Calculated properties

* bare (111) face of Cu, one impact of a neutral 25 eV O atom, normal incidence, aim line 0.71 Å off one topmost Cu and 1.90 Å off a second topmost Cu, 0 K: r2SCAN molecular dynamics (remark: not checked against measurements; one trajectory, not a mean) no. of slab bonds still broken at the end 0.00
* hydroxylated monoclinic HfO2(001), with 7.6 bridging OH per nm², after adding 7.6 HF per nm², one impact of a neutral 25 eV Ar atom, incident along the normal, aimed at a point 0.1 Å from the highest Hf atom, on a line that passes 0.70 Å from F at the top and 1.99 Å from H at the top, slab at 0 K: r2SCAN molecular dynamics (remark: not checked against measurements; a longer run might end differently; one trajectory, not a mean) number of unrestored bonds in the slab between the remaining atoms, after relaxing 1, N_new, new bonds in the slab between remaining atoms after relaxing 0.00
* rearranged form of bare β-Si3N4(0001), one impact of a neutral 25 eV Ne atom, incident along the normal, aimed at a point 0.1 Å from the highest Si atom, on a line that passes 0.10 Å from Si 0.6 Å below the top and 1.66 Å from N at the top, slab at 0 K: r2SCAN molecular dynamics (remark: not checked against measurements; one trajectory, not a mean) no. of slab bonds still broken at the end 0.00
* α-quartz SiO2(0001) with 9.7 geminal silanols per nm², after 6.3 exchanges per nm² of OH for Cl, one impact of a neutral 50 eV Ar atom, incident along the normal, aimed at a point 0.1 Å from the highest Si atom, on a line that passes 1.97 Å from Cl 2.7 Å above the top and 1.32 Å from H 1.7 Å above the top, slab at 0 K: r2SCAN molecular dynamics (remark: not checked against measurements; a longer run might end differently; one trajectory, not a mean) number of unrestored bonds in the slab between the remaining atoms, after relaxing 3, N_new, new bonds in the slab between remaining atoms after relaxing 3